Calculated properties

Q: What does r2SCAN give for B10Co37Fe53 glass (remark: a learned potential made the glass)?
A: The density is 7.935 g/cm³, the mean coordination is 12.4, the mean bond length is 2.504 Å and the formation energy is 0.0430 eV/atom.